Simulation summary

* SnSi4Ge2C (space group Cm): LDA average volume per atom 18.6 Å³/atom